Simulation summary

Formula	Space group	Functional	Remark	Energy of mixing from BaHN and CaHN in the I4mm structure [meV/atom]
BaCaH2N2	I41md	PBEsol	doubtful: the cell and its end members may not have kept one structure	58.53
tetragonal CaBa$_{3}$H$_{4}$N$_{4}$	I4mm, tetragonal	HSE06	doubtful: it includes the strain energy of another functional's geometry	42.28
tetragonal Ca$_{3}$BaH$_{4}$N$_{4}$	I4mm, tetragonal	PBE0	doubtful: it includes the strain energy of another functional's geometry	52.76